{"formula": "Zn2PdO4", "sg": "P4122, no. 91", "case": "at 300 K", "xc": "r2SCAN meta-GGA", "median mean free path Λ of thermal energy carriers [nm]": 260, "thermal-conductivity-weighted median phonon group velocity [km s⁻¹]": 3.1, "median phonon scattering time for heat-carrying modes [ps]": 63}
{"formula": "niobium(IV) oxide", "sg": "C2, no. 5", "case": "at 300 K", "xc": "r2SCAN meta-GGA", "median mean free path Λ of thermal energy carriers [nm]": 28, "thermal-conductivity-weighted median phonon group velocity [km s⁻¹]": 3.0, "median phonon scattering time for heat-carrying modes [ps]": 8.3}
{"formula": "Cu2Cr3SnS8", "sg": "R-3m, no. 166", "case": "at 300 K", "xc": "r2SCAN meta-GGA", "median mean free path Λ of thermal energy carriers [nm]": 260, "thermal-conductivity-weighted median phonon group velocity [km s⁻¹]": 2.9, "median phonon scattering time for heat-carrying modes [ps]": 73}
{"formula": "magnesium hexafluoroarsenate", "sg": "P-1, no. 2", "case": "at 300 K", "xc": "r2SCAN+rVV10", "median mean free path Λ of thermal energy carriers [nm]": 12, "thermal-conductivity-weighted median phonon group velocity [km s⁻¹]": 2.1, "median phonon scattering time for heat-carrying modes [ps]": 5.2}
{"formula": "8H hexagonal barium manganese trioxide", "case": "at 300 K", "xc": "r2SCAN+U", "median mean free path Λ of thermal energy carriers [nm]": 17, "thermal-conductivity-weighted median phonon group velocity [km s⁻¹]": 2.7, "median phonon scattering time for heat-carrying modes [ps]": 7.2}
{"formula": "NiCu3", "sg": "Pm-3m, no. 221", "case": "at 600 K", "xc": "r2SCAN meta-GGA", "median mean free path Λ of thermal energy carriers [nm]": 4.3, "thermal-conductivity-weighted median phonon group velocity [km s⁻¹]": 2.6, "median phonon scattering time for heat-carrying modes [ps]": 1.5}
{"formula": "K2MgSn2S6", "sg": "C2/m, no. 12", "case": "at 300 K", "xc": "r2SCAN+rVV10", "median mean free path Λ of thermal energy carriers [nm]": 20, "thermal-conductivity-weighted median phonon group velocity [km s⁻¹]": 2.7, "median phonon scattering time for heat-carrying modes [ps]": 7.0}
{"formula": "Ti3SeCl7", "sg": "P3, no. 143", "case": "at 600 K", "xc": "r2SCAN+U+rVV10", "median mean free path Λ of thermal energy carriers [nm]": 13, "thermal-conductivity-weighted median phonon group velocity [km s⁻¹]": 2.3, "median phonon scattering time for heat-carrying modes [ps]": 5.0}
{"formula": "strontium metagermanate", "sg": "C2/c, no. 15", "case": "at 600 K", "xc": "r2SCAN meta-GGA", "median mean free path Λ of thermal energy carriers [nm]": 2.0, "thermal-conductivity-weighted median phonon group velocity [km s⁻¹]": 2.4, "median phonon scattering time for heat-carrying modes [ps]": 0.88}
{"formula": "LaCrTeO6", "sg": "P-31c, no. 163", "case": "at 600 K", "xc": "r2SCAN+U", "median mean free path Λ of thermal energy carriers [nm]": 11, "thermal-conductivity-weighted median phonon group velocity [km s⁻¹]": 2.7, "median phonon scattering time for heat-carrying modes [ps]": 4.4}
{"formula": "marcasite-type osmium diantimonide", "case": "at 300 K", "xc": "r2SCAN meta-GGA", "median mean free path Λ of thermal energy carriers [nm]": 63, "thermal-conductivity-weighted median phonon group velocity [km s⁻¹]": 2.2, "median phonon scattering time for heat-carrying modes [ps]": 30}
{"formula": "α-strontium dibromide", "case": "at 300 K", "xc": "r2SCAN+rVV10", "median mean free path Λ of thermal energy carriers [nm]": 6.9, "thermal-conductivity-weighted median phonon group velocity [km s⁻¹]": 1.5, "median phonon scattering time for heat-carrying modes [ps]": 4.5}
{"formula": "NiFeS4", "sg": "P21/c, no. 14", "case": "at 300 K", "xc": "r2SCAN meta-GGA", "median mean free path Λ of thermal energy carriers [nm]": 46, "thermal-conductivity-weighted median phonon group velocity [km s⁻¹]": 3.9, "median phonon scattering time for heat-carrying modes [ps]": 12}
{"formula": "vacancy-ordered double perovskite cesium hexachlorostannate(IV)", "sg": "Fm-3m, no. 225", "case": "at 300 K", "xc": "r2SCAN+rVV10", "median mean free path Λ of thermal energy carriers [nm]": 11, "thermal-conductivity-weighted median phonon group velocity [km s⁻¹]": 1.4, "median phonon scattering time for heat-carrying modes [ps]": 6.4}
{"formula": "SrMn2Sb2", "sg": "P-3m1, no. 164", "case": "at 300 K", "xc": "r2SCAN+rVV10", "median mean free path Λ of thermal energy carriers [nm]": 35, "thermal-conductivity-weighted median phonon group velocity [km s⁻¹]": 1.9, "median phonon scattering time for heat-carrying modes [ps]": 19}
{"formula": "MgGe(PO4)2", "sg": "C2/m", "case": "at 600 K", "xc": "r2SCAN meta-GGA", "median mean free path Λ of thermal energy carriers [nm]": 11, "thermal-conductivity-weighted median phonon group velocity [km s⁻¹]": 4.2, "median phonon scattering time for heat-carrying modes [ps]": 2.4}